Pb2NbZrO6 (P4/mmm), -3% (001) biaxial strain by DFT (PBE) => strain normal to the (001) plane 2.260 %
LuSc3Ga2Al2O12 (R3), uniaxial [0001] strain of +2.4% by DFT (PBE) => lattice constant a 5.179 Å, lattice constant c 28.01 Å, density 5.323 g/cm³, mean distance to the nearest neighbour 1.961 Å, shortest distance from Al to its first shell of neighbours 1.878 Å, longest distance from Al to its first shell of neighbours 2.037 Å
ordered NiSi0.5Ge0.5 (P4/mmm) by DFT-LDA => density of states within about 0.2 eV of the Fermi level 0.430 states/eV per atom
PtSSe (C2/m), -0.8% (001) biaxial strain by PBE+D3(BJ) => energy relative to the unstrained cell 1.550 meV/atom, mean in-plane stress, positive in tension -1.631 GPa
PtPd2NiSi4 (Pm) by r2SCAN meta-GGA => formation energy -0.5 eV/atom
InBN2 (Pmn21) by MACE-MPA-0+D3(BJ) (machine-learned potential) => volume 10 Å³/atom
InPb2TaO6 (P4/mmm), at 12 GPa by DFT (PBE) => calculated band gap 1.3 eV
NiAs-type chromium monotelluride by vdW-DF-C09 (remark: without LO-TO splitting) => highest zone-center phonon frequency 224 cm-1
rock-salt zirconium nitride by DFT (PBEsol) => formation energy -2.0 eV/atom; vs lab value: formation enthalpy -1.8411 eV/atom (298 K)
MoW2O9 (Cmmm), uniaxial [001] strain of +3% by r2SCAN meta-GGA => volume 15 Å³/atom
CaAl2HfO6 (P4/mmm), constrained to the SrAl2HfO6 lattice by DFT (PBE) => calculated smallest direct gap 2.833 eV
Ti4MoN5 (R-3m) by PET-OMAD-S (machine-learned potential) (remark: without LO-TO splitting) => highest zone-center phonon frequency 609 cm-1
GeRuSe4 (Cmmm), at 2 GPa by rSCAN => calculated band gap 0.0 eV
B2NP (P3m1) by r2SCAN meta-GGA => formation energy -0.3 eV/atom
GaVS4 (Cmmm), at 10 GPa by DFT-LDA => density of states within about 0.2 eV of the Fermi level 0.395 states/eV per atom
15R-silicon carbide, +2.4% (0001) biaxial strain by PET-OMAD-S+D3(BJ) (machine-learned potential) => energy relative to the unstrained cell 20.49 meV/atom, mean in-plane stress, positive in tension 12.83 GPa